TlIn4I5 in C2/m, neutral indium vacancy defect (Vac_In) (site 2 of 2), simulation box of 30 atoms; DFT-PBEsol; calculated maximum bandgap in the neighbourhood of the Fermi energy: 1.103 eV; calculated electronic gap between occupied and empty levels: 0.000 eV
beta-WP2; DFT-r2SCAN; mean density of states in a window of roughly ±0.4 eV centred on E_F: 0.169 states/eV per atom
Sr2MoO5 in C2/m, W substituting for Mo, 1 in 4; DFT (LDA); calculated maximum bandgap in the neighbourhood of the Fermi energy: 2.499 eV; calculated electronic gap between occupied and empty levels: 2.499 eV
KMnCO3F in P-6c2; PBEsol+DMFT (remark: not the ground state); long-time d-shell moment in the paramagnet (maximum over sites): 4.881 μB; largest instantaneous d-shell moment m_inst: 4.893 μB
MgSbSe2Br in C2/m, (0 1 0) slab, thickness t = 7.9 Å; DFT-PBEsol; calculated band-gap energy: 1.70 eV
FeIr5In4 in P4/mmm, (1 1 0) slab, thickness t = 8.5 Å; DFT-r2SCAN; surface formation energy: 1.63 J/m^2
MnP-type ZrTe in Pnma; DFT-HSE06; formation energy from the elements: -1.05 eV atom⁻¹
Hf2ZrV2Se10 in C2/m, two-dimensional (2D) nanosheet, thickness of 2 layers; BEEF-vdW; work function φ: 5.82 eV
BaScCuSe3 in P2_1/m, (0 1 0) slab, thickness t = 8.0 Å; TM; ionisation energy: 4.71 eV
SrTa2O6 in P-31m, (10-11) slab, thickness t = 10.4 Å; TM; ionisation energy: 7.09 eV
Sr4Pb4Si3Ge in Pm; DFT-HSE06; mean density of states in a window of roughly ±0.4 eV centred on E_F: 0.391 states/eV per atom
Co3Si in P6_3/mmc, tungsten-for-silicon substitution (W_Si), 1-in-6 replacement; DFT-r2SCAN; substitution energy E_sub: 1.38 eV
3R-AgInO2, platinum-for-indium substitution (Pt_In), 1-in-7 replacement; LAK (remark: doubtful: it includes the strain energy of another functional's geometry); substitution energy E_sub: 3.94 eV
ScSi2 in C2/c, tungsten-for-scandium substitution (W_Sc), 1-in-16 replacement; DFT-HSE06; mean density of states in a window of roughly ±0.4 eV centred on E_F: 0.287 states/eV per atom
Ca2Zn3Al in P6_3/mmc; DFT (LDA); mean density of states in a window of roughly ±0.4 eV centred on E_F: 0.412 states/eV per atom
Ta2TiC3 in P-3m1, neutral tantalum-on-titanium antisite defect (Ta_Ti), 48-atom supercell, elemental reference states; r2SCAN+SOC (remark: doubtful: it includes the strain energy of another functional's geometry); defect formation enthalpy ΔH_f: 0.42 eV
Ba2Y2Ge2O in I4/mmm, sulfur-for-oxygen substitution (S_O), 1-in-5 replacement; DFT-HSE06; substitution energy E_sub: 2.60 eV
Co6BSn2 in Fm-3m, (111) surface, 17.2 Å film; DFT-PBEsol; mean density of states in a window of roughly ±0.2 eV centred on E_F: 1.162 states/eV per atom; spin polarisation of the electronic states near the Fermi level: -38.54 %; largest single-site spin moment (m_max): 0.884 μB
BaPd5 in P6/mmm, potassium-for-barium substitution (K_Ba), 1-in-6 replacement; DFT-PBEsol; mean density of states in a window of roughly ±0.4 eV centred on E_F: 0.887 states/eV per atom
Ti6IrCo in I4/mmm; PET-OMat-S (machine-learned potential); K_0: 137 GPa
Ba4AuAg2 in C2/m, (110) surface, 13.8 Å film; r2SCAN-L; calculated band-gap energy: 0.00 eV
MgHgS2, (010) film, about 9 Å thick (on the ordered crystal's own axes); PBEsol+U; calculated E_g^dir: 1.439 eV
KTlS in P21/m, neutral Tl-on-K antisite, 36-atom cell, from the pure elements; DFT-r2SCAN; defect formation enthalpy ΔH_f: 1.49 eV
Ta4Mo5 in I4/mmm; DFT-r2SCAN; mean density of states in a window of roughly ±0.4 eV centred on E_F: 0.659 states/eV per atom